Computed values

amorphous phase of In-Ga-Zn-O with 2:1:3 cation stoichiometry, O atom (bonded to 3 In and 1 Zn; 3.72 Å from the defect) at interstitial H (charge +1; as a hydroxyl; nearest metals Ga at 2.4 Å, In at 2.6 Å, In at 2.7 Å, In at 2.8 Å and In at 3.1 Å) / DFT-r2SCAN (remark: not checked against measurements; a learned potential made the glass; without the cell's charged background, about 0.2 eV higher per unit of positive charge; with the core hole its sign may differ) / O 1s binding energy shift in the initial-state approximation, relative to the O mean in the pristine film 0.33 eV / initial-state O 1s core-level binding energy shift relative to the same atom in the defect-free structure 0.06 eV
H2O adsorbate on the mixed molybdenum/nitrogen termination of beta-Mo2N(001) / rev-vdW-DF2 / closest O(ads)–Mo(surf) contact 2.29 Å / d(O–H) in the adsorbate 0.98 Å
H2 on the (0001) surface of ruthenium precovered with 6.9 CH3 species per nm², 1.02 nm² surface supercell / r²SCAN+rVV10//rev-vdW-DF2 (remark: the same calculation in rev-vdW-DF2 missed its lab check on clean surfaces) / adsorption energy E_ads (negative = bound) -0.53 eV
Ta(NH3)F* decomposition to TaF* and NH3* over the N-terminated (10-11) facet of epsilon-TaN / harmonic transition-state theory on rev-vdW-DF2 (remark: this method missed its lab check on barriers; the barrier may be too low, as DFT didn't follow the whole path; the saddle is mainly another motion than the bond's breaking) / log10 of the forward rate constant in s⁻¹ at 200 °C 9.4 / log10 of the forward rate constant in s⁻¹ at 300 °C 10.0 / log10 of the forward rate constant in s⁻¹ at 400 °C 10.4 / common logarithm of the rate constant of the back reaction in s⁻¹ per site, at 300 °C and unit coverages 6.2
excess hydrogen atom in a-Cu50Zr50, in equilibrium with ideal H2(g), most favorable site 50% filled, mean across cells / PBEsol on rescaled r²SCAN geometries (remark: the same calculation in r2SCAN missed its lab check on diffusion barriers; a learned potential made the glass) / decimal logarithm of the gas-phase pressure in bar at 25 °C -25.4 / decimal logarithm of the gas-phase pressure in bar at 100 °C -18.9 / decimal logarithm of the gas-phase pressure in bar at 400 °C -7.3
TiN (space group No. 225), Mo substitutional on Ti (MoTi), chemical potentials bounded by the elemental phases or spontaneous vacancy formation, competing compounds not considered / RPBE on r²SCAN geometries (remark: not checked against measurements) / defect formation energy of dissolved Mo, Ti-rich chemical potentials, bulk Mo reference 1.96 eV / defect formation energy of dissolved Mo, N-rich chemical potentials, bulk Mo reference 0.19 eV
Si-Sn bond oxidation in an aqueous medium with HO2⁻ as the oxidant (SiGeSn represented by a SiH2(OH)-SnH3 cluster), 3 additional explicit water molecules, 1 M etchant, stepwise oxidation / ωB97M-V/C-PCM//B3LYP-D4 (remark: this method missed its lab check) / ΔG_PC relative to isolated reactants (T = 25 °C) -452.4 kJ mol⁻¹
amorphous SiO2 surface with 4.1 OH nm⁻², etch step (*O)SiF3 + HCl(g) → *OH + SiClF3(g) (HCl breaking the last Si-O back bond; once the site has reacted with 1 HF), Si site, starting bonds (Å): F 1.56, F 1.57, F 1.57, O 1.59, cell 1.45 nm² / transition-state theory on ωB97M-V//r²SCAN+rVV10 (remark: r2SCAN+rVV10 missed its lab check on barriers; one patch of a glass that a learned potential made; one site of one small amorphous model; the surface is metastable, as it has a lower form) / log10 of the gas-surface reaction rate per open site in s⁻¹ at 1 Torr and 25 °C, gas phase as the initial state -17.1 / log10 of the gas-surface reaction rate per open site in s⁻¹ at 1 Torr and 250 °C, gas phase as the initial state -8.9 / log10 of the gas-surface reaction rate per open site in s⁻¹ at 1 Torr and 600 °C, gas phase as the initial state -4.5 / log10 of the surface reaction rate constant in s⁻¹ at 25 °C, from the adsorbed state -11.1 / log10 of the surface reaction rate constant in s⁻¹ at 250 °C, from the adsorbed state -1.3
the reaction SiClN(C(CH3)(NCH3))(CH3)* → Me-amd* + SiCl* on Si-terminated NiSi2(111), Me-amd: N,N'-dimethylacetamidinate / optB88-vdW//rev-vdW-DF2 (remark: not checked against measurements) / reaction energy with each species adsorbed separately 0.14 eV
ClF3 adsorbed on hydroxylated m-HfO2(-111), 2.3 terminal + 2.3 bridging OH nm⁻², not dissociated, surface concentration 0.76E14 cm-2 / HSE06-D3//r²SCAN+rVV10 (remark: not checked against measurements; partly dissociated, with a bond stretched by over 18%; at best metastable, as a reacted form is lower in r2SCAN+rVV10) / adsorption energy (negative if bound) -1.71 eV
one substitutional aluminum atom on the molybdenum sublattice 4.6 Å below the hexagonal MoSi2(10-11) surface terminated by silicon / BEEF-vdW on rescaled rev-vdW-DF2 geometries (remark: the same calculation in rev-vdW-DF2 missed its lab check on pure metals) / Al-for-Mo substitution energy vs. solid aluminum and molybdenum 2.95 eV
wurtzite AlN with compensating vacancies on 4.17% of the cation sites and compensating vacancies on 4.17% of the N sites, stress-free, Al46N46 cell, single domain / DFT (LDA) / piezoelectric strain constant d33 7.5 pm/V / piezoelectric strain constant d31 -2.8 pm/V / piezoelectric strain constant d15 -2.9 pm/V / effective piezoelectric coefficient d33,f of a clamped film along c 5.56 pm/V